According to PBEsol, the step edge parallel to [001] between (110) terraces of molybdenum (Im-3m) (unreconstructed, one layer high) (remark: not checked against measurements; not resolved from the numerical error) has an A in the step energy per length β(w) = β0 + A/w² (w = terrace width) of -195 meV Å.
At the LDA on rescaled PBEsol geometries level, the step edge parallel to [1-11] between (110) terraces of tantalum (Im-3m) (unreconstructed, one layer high) (remark: not checked against measurements; not resolved from the numerical error) shows an A in the step energy per length β(w) = β0 + A/w² (w = terrace width) of 434 meV Å.
At the PBEsol level, the step along [010] on the Al-ended (100) surface of NiAl (Pm-3m) (unreconstructed, one layer high) (remark: not checked against measurements; not converged with the slab's thickness or the k-mesh; fitted to a few narrow terraces) shows an A in the step energy per length β(w) = β0 + A/w² (w = terrace width) of 731 meV Å.
At the RPBE on rescaled PBEsol geometries level, the step along [010] on the (100) surface of Al (Fm-3m) (unreconstructed, one layer high) (remark: not checked against measurements; not converged with the slab's thickness or the k-mesh; not resolved from the numerical error) shows an A in the step energy per length β(w) = β0 + A/w² (w = terrace width) of -127 meV Å.
According to RPBE on rescaled PBEsol geometries, the step along [011] on the (100) surface of Cu (Fm-3m) (unreconstructed, one layer high) (remark: not checked against measurements; fitted to a few narrow terraces) has an A in the step energy per length β(w) = β0 + A/w² (w = terrace width) of 123 meV Å.
At the PBEsol level, the step edge parallel to [1-10] between (110) terraces of tungsten (Im-3m) (unreconstructed, one layer high) (remark: not checked against measurements; not resolved from the numerical error) shows an A in the step energy per length β(w) = β0 + A/w² (w = terrace width) of -129 meV Å.
According to PBEsol, the A-type step on the (111) surface of iridium (Fm-3m) (unreconstructed, one layer high) (remark: not checked against measurements; not resolved from the numerical error) has an A in the step energy per length β(w) = β0 + A/w² (w = terrace width) of 262 meV Å.
At the r2SCAN+rVV10 on rescaled PBEsol geometries level, the open [1-100] step on the (0001) surface of ruthenium (P63/mmc) (unreconstructed, one layer high) (remark: not checked against measurements; run without spin, though a magnetic state lies lower; not resolved from the numerical error) shows an A in the step energy per length β(w) = β0 + A/w² (w = terrace width) of 227 meV Å.
According to LDA on rescaled PBEsol geometries, the open [11-2] step on the (111) surface of rhodium (Fm-3m) (unreconstructed, one layer high) (remark: not checked against measurements; fitted to a few narrow terraces) has an A in the step energy per length β(w) = β0 + A/w² (w = terrace width) of 299 meV Å.